Simulation summary

calcium-ferrite-type CaGa2O4, (001)-oriented surface / r2SCAN / surface energy γ 1.31 J m-2
YTh2Si2 (space group P4/mbm), (201)-oriented surface / r2SCAN / surface energy γ 1.33 J m-2
K2Sn2S5 (space group C2/c), (11-1)-oriented surface / r2SCAN+rVV10 / surface energy γ 0.30 J m-2
MgBe2Se3 (space group Cc), (22-1)-oriented surface / r2SCAN / surface energy γ 0.66 J m-2
SrV2O6 (space group Pnma), (011)-oriented surface / r2SCAN+U / surface energy γ 0.64 J m-2
NiCd3 (space group P42/mnm), (001)-oriented surface, non-spin-polarized / r2SCAN / surface energy γ 0.97 J m-2
Co2Al9 (space group P21/c), (001)-oriented surface, non-spin-polarized / r2SCAN / surface energy γ 1.61 J m-2
TiAl2Si (space group I4/mmm), (111) surface / r2SCAN / surface energy γ 1.40 J m-2
FeIr5 (space group Cmmm), (151)-oriented surface / r2SCAN+rVV10 / surface energy γ 3.20 J m-2
HfFeAl (space group Cmcm), (112)-oriented surface / r2SCAN / surface energy γ 2.26 J m-2
TiMnFe4 (space group P-3m1), (10-10)-oriented surface / r2SCAN / surface energy γ 2.35 J m-2
NaFe4B4 (space group P42/n), (110)-oriented surface / r2SCAN / surface energy γ 1.72 J m-2